Simulation summary

Task: estimate the PBEsol on HSE06 geometries result for the Mn_Ga–N_i complex in wurtzite GaN (charge 0, spin 5/2, about C1 symmetry, nucleus: Ga with 4 N at 1.91 to 1.96 Å, 3.38 Å from the atom with the most spin) (remark: a state with opposed spins is lower; not HSE06's ground state).
Answer: nuclear quadrupole coupling constant (NQCC) of gallium-69 32.2 MHz and spin density integrated over the atom's Voronoi cell 0.042 electrons